First-principles data

| Compound | Case | Method | Remark | Removal energy (at the easiest site found, with any ligands taken from the surface) [eV] |
|---|---|---|---|---|
| fluorinated wz-ZnO(0001) (5.6 μ-F/nm²) + 0.9 adsorbed HF/nm² | removal of one surface atom as ZnF2(g), 1.08 nm^2 surface supercell | r²SCAN+rVV10 | not checked against measurements; a rebuilt layer, which a real surface needn't reach; an upper bound; the polar slab has an unscreened field | 4.46 |